Simulation summary

Formula  Space group  System  Theory  Remark  Specific surface energy [J/m2]
Cs1 F2  I4/mmm, tetragonal  (001) face, 7.1 Å thin film  r2SCAN meta-GGA  -  0.25
Ru2CoAl3  P4/mmm  (101) surface, 5.6 Å film  HSE06 hybrid DFT  doubtful: it includes the strain energy of another functional's geometry  2.88
Hf2 N5 Nb1 Zr2  Imm2, orthorhombic  (010) face, 9.0 Å thin film  PET-OMAD-S (machine-learned potential)  -  1.33
C1 Mo1 N2 Nb3  Immm, orthorhombic  (010) face, 10.9 Å thin film  r2SCAN meta-GGA  -  1.80